Task: estimate the HSE06 result for NaAl2S3I (Cm).
Answer: calculated smallest direct gap 3.473 eV

Q: What does PBEsol give for InAlO$_{3}$ (R3c) ((10$\bar{1}$0) plane strained biaxially by -1%)?
A: The volume is 10.1 Å³ per atom.

Q: What does HSE06 give for Mo$_{2}$TiSiC$_{4}$ (P3m1)?
A: The calculated band gap is 0.00 eV.

Task: estimate the PBEsol result for IrCoNi$_{2}$Al$_{4}$ (Fmmm).
Answer: density of states within about 0.4 eV of the Fermi level 0.490 states/eV per atom and energy relative to the Pmm2 order 2.333 meV/atom

Q: What does PBEsol give for Cs2USe4 (I4/mmm)?
A: The formation energy is -1.14 eV per atom.

Q: What does LDA give for In$_{2}$Te (Fmm2)?
A: The density of states within about 0.2 eV of the Fermi level is 0.361 states/eV per atom and the mean Fermi velocity is 7.719 10⁵ m/s.

Task: estimate the PBEsol result for CoPd (R$\bar{3}$m) (P = 9 GPa).
Answer: change in volume -3.740 %

Task: estimate the PBEsol+DMFT result for LaMnP$_{2}$ (R$\bar{3}$m).
Answer: largest lasting moment of a d shell in the paramagnet 3.185 μB and largest instantaneous moment of a d shell 3.433 μB

Task: estimate the PBEsol result for In2Se (C2/m).
Answer: density 6.514 g/cm³, mean distance to the nearest neighbour 2.814 Å, lattice constant a 11.88 Å, lattice constant b 4.348 Å, lattice constant c 7.962 Å and β of the conventional cell 130.0 °
When In2Se (phase not stated) is measured, the density is 6.17 g/cm³.

Q: What does r²SCAN give for BaSr3Mg4Bi4S2 (Amm2)?
A: The electron effective mass is 0.12 electron masses.

Task: estimate the optB86b-vdW result for AgLi$_{2}$LaBi$_{2}$ (P$\bar{3}$m1).
Answer: elastic constant C44 15.49 GPa, Poisson's ratio (Hill average) 0.352, longitudinal speed of sound in a polycrystal 2.900 km/s, transverse speed of sound in a polycrystal 1.385 km/s and elastic Debye temperature 160.8 K

Task: estimate the LC-ωPBE result for C$_{2}$Cl$_{4}$N$_{3}$P (Cmcm) (P = 2 GPa).
Answer: calculated smallest direct gap 10.81 eV

Q: What does r²SCAN give for Zr$_{2}$WTi$_{2}$C$_{5}$ (R3m) (R3m site ordering, fraction of unlike pairs = 12%)?
A: The volume is 11.3 Å³ per atom.

Task: estimate the PBEsol result for YIr$_{2}$Ge$_{2}$ (P4/nmm) (remark: without LO-TO splitting).
Answer: highest zone-center phonon 303 cm⁻¹

Task: estimate the PET-MAD-S 1.6 (machine-learned potential) result for B$_{2}$PSb (P3m1).
Answer: formation energy 0.08 eV per atom

Q: What does HSE06+D3(BJ) give for HfSn$_{4}$S$_{8}$Se$_{2}$ (C2/m) ((001) plane strained biaxially by -1.5%)?
A: The calculated smallest direct gap is 1.797 eV.

Q: What does r2SCAN+D3(BJ) give for Ga$_{3}$TeSe$_{2}$ (C2/m)?
A: The calculated smallest direct gap is 1.563 eV.

Task: estimate the SevenNet-l3i5 (machine-learned potential) result for Ti$_{4}$CrCN$_{4}$ (I4mm).
Answer: elastic constant C44 104.8 GPa, Poisson's ratio (Hill average) 0.302, longitudinal speed of sound in a polycrystal 8.880 km/s, transverse speed of sound in a polycrystal 4.726 km/s and elastic Debye temperature 739.2 K

Task: estimate the PBEsol result for Mn$_{2}$MoN (R3m) (+2% (11$\bar{2}$0) biaxial strain, out-of-plane dimension fixed).
Answer: magnetic moment 0.43 μB per atom

Q: What does PBEsol give for SrAg$_{2}$CuF$_{8}$ (I$\bar{4}$)?
A: The magnetic moment is 0.08 μB per atom.

Q: What does LDA give for Mg2PbCl6 (P-31m)?
A: The elastic constant C33 is 51.33 GPa, the elastic constant C44 is 21.93 GPa, the Poisson's ratio (Hill average) is 0.336, the longitudinal speed of sound in a polycrystal is 4.231 km/s, the transverse speed of sound in a polycrystal is 2.103 km/s and the elastic Debye temperature is 245.1 K.

Task: estimate the r2SCAN+rVV10 result for CrMo$_{2}$O$_{8}$ (P$\bar{3}$m1).
Answer: density 3.974 g/cm³, mean distance to the nearest neighbour 1.767 Å, lattice constant a 5.570 Å, lattice constant c 5.783 Å and mean distance from the Cr site to its 6 nearest neighbours 1.877 Å

Q: What does PBEsol give for weberite-type Ag$_{2}$Te$_{2}$O$_{7}$ ((001) plane strained biaxially by +0.75%)?
A: The energy relative to the unstrained cell is 0.818 meV/atom and the mean in-plane stress, positive in tension is 1.544 GPa.

Q: What does TPSS give for TiAuF$_{6}$ (Fm$\bar{3}$m) (at the lattice parameters of HfAuF$_{6}$)?
A: The calculated band gap is 0.00 eV.